Q: What does r²SCAN+rVV10 give for the reaction Si-O + HCl → Si-Cl + H-O of one molecule with one Si-O bond in amorphous Si4O5N2 (at one 1.64 Å bond picked as typical, with the attacked Si bonded to 3 O and 1 N, and the leaving O to 2 Si at an angle of 117° to the bond, at the transition state) (remark: a learned potential made the glass)?
A: The wavenumber of the imaginary mode with the remaining glass immobilised is 22 cm⁻¹, the Si–O distance (attacked atom to leaving atom) is 1.80 Å, the Si–Cl distance (attacked atom to the molecule's Cl) is 2.67 Å, the distance of the transferred hydrogen atom from the molecule's chlorine atom is 1.62 Å and the distance between the leaving O and the transferred H is 1.10 Å.

Task: estimate the r²SCAN+rVV10 result for the reaction Ta-O + CH3OH → Ta-OCH3 + H-O of one molecule with one Ta-O bond in a-Ta2O5 (at one 2.11 Å bond picked as typical, with the attacked Ta bonded to 6 O, and the leaving O to 3 Ta at angles of 104° and 127° to the bond, at the transition state) (remark: a learned potential made the glass; other bonds change too; the attacked bond doesn't fully break).
Answer: wavenumber of the imaginary mode with the remaining glass immobilised 999 cm⁻¹, Ta–O distance (attacked atom to leaving atom) 2.17 Å, Ta–O distance (attacked atom to the molecule's O) 2.26 Å, distance of the transferred hydrogen atom from the molecule's oxygen atom 1.21 Å and distance between the leaving O and the transferred H 1.26 Å

Q: What does r²SCAN+rVV10 give for the reaction Si-N + HCl → Si-Cl + H-N of one molecule with one Si-N bond in amorphous SiCN:H with a hydrogen content of 21 at.% (simulation cell Si46N32C26H28) (at one 1.79 Å bond picked for a low product, with the attacked Si bonded to 1 H and 3 N, and the leaving N to 3 Si at angles of 89° and 120° to the bond, at the transition state) (remark: the glass is a bond-switching model; the highest of 2 saddles)?
A: The wavenumber of the imaginary mode with the remaining glass immobilised is 1174 cm⁻¹, the Si–N distance (attacked atom to leaving atom) is 1.87 Å, the Si–Cl distance (attacked atom to the molecule's Cl) is 3.07 Å, the distance of the transferred hydrogen atom from the molecule's chlorine atom is 1.61 Å and the distance between the leaving N and the transferred H is 1.38 Å.